{"formula": "Be8PtGe7As16", "sg": "I-4, no. 82", "case": "(102) slab", "xc": "DFT (r2SCAN)", "surface energy σ [J/m^2]": 0.98}